| compound | space group | functional | result | lab value |
|---|---|---|---|---|
| Na2SrP2S6·8H2O | C2/c | r2SCAN with spin–orbit coupling | E_g (r2SCAN+SOC) 3.76 eV | - |
| Ca2RbCs2F7 | I4/mmm | r2SCAN | mean atoms-in-molecules (AIM) basin volume for Cs 35.2 Å^3; mean atoms-in-molecules (AIM) basin volume for Rb 26.0 Å^3; mean atoms-in-molecules (AIM) basin volume for Ca 11.3 Å^3; mean atoms-in-molecules (AIM) basin volume for F 16.8 Å^3 | - |
| NiAs-type BiPt | - | r2SCAN | calculated band gap E_g 0.00 eV | band gap 0 eV (B8_1, a metal, no gap) |
| La3Ni2Ge7 | Cmmm | r2SCAN | B_0 90 GPa | - |
| UI3Br | Cmcm | r2SCAN+rVV10 | largest local spin moment inside an integration sphere 1.99 Bohr magnetons | - |
| Ni4MgP3 | P4/mmm | r2SCAN | Mg-site V_zz -0.50 ×10²¹ V/m²; η_Q(Mg) 0.00; Mg NQCC (absolute value) 2.39 MHz; highest Mg NQR frequency 0.718 MHz; Ni-site V_zz -3.21 ×10²¹ V/m²; η_Q(Ni) 0.62 | - |
| InCo2Y2 | Immm | r2SCAN | 400–700 nm absorption cross section per volume of a sphere in water in the small-particle limit 18 μm²/μm³; 700–1350 nm absorption cross section per volume of a sphere in water in the small-particle limit 5.4 μm²/μm³ | - |
| SrGe2 | P63mc | r2SCAN | minimum Ge–Ge interatomic distance 2.58 Å; first-neighbor distance r(Sr–Ge) 3.12 Å | - |
| Ba3As2O8 | R-3m | r2SCAN | B_0 78 GPa | - |
| AlRh2Ca2 | C2/c | r2SCAN | C46 3.3 GPa | - |
| AgMnF4 | P21/c | r2SCAN+U shifted to the HSE06 gap | lowest photon energy with direct absorption coefficient α_dir ≥ 1 μm⁻¹ 3.04 eV; calculated optical absorption onset relative to E_g 0.13 eV; lowest photon energy with direct absorption coefficient α_dir ≥ 10 μm⁻¹ 3.25 eV; direct absorption coefficient at 589 nm 0.00 per μm; ideal PCE at 0.5 μm absorber thickness (direct transitions only) 3.9 % | - |
| RaMnH9 | P63/mmc | r2SCAN | first-neighbor distance r(Mn–H) 1.51 Å; first-neighbor distance r(Ra–H) 2.81 Å | - |
| IrNi3Ca2Sb4 | P-4m2 | r2SCAN | imaginary part of the dielectric constant due to interband transitions at 0.5 eV 60; imaginary part of the dielectric constant due to interband transitions at 0.75 eV 46; imaginary part of the dielectric constant due to interband transitions at 1 eV 28; imaginary part of the dielectric constant due to interband transitions at 1.25 eV 22; imaginary part of the dielectric constant due to interband transitions at 1.5 eV 15; imaginary part of the dielectric constant due to interband transitions at 2 eV 10 | - |
| Sb2SeSI2 | Pm | r2SCAN+rVV10 | formation energy per atom -0.34 eV/atom | - |
| IrB | P-6m2 | r2SCAN | N_5d(E_F) of Ir in states/(eV·Ir atom) 0.63; N_2p(E_F) of B in states/(eV·B atom) 0.11 | - |
| SnInMo | Fddd | r2SCAN | real permittivity ε′ at 633 nm 8.4; optical dielectric constant (imaginary part, 633 nm) 18 | - |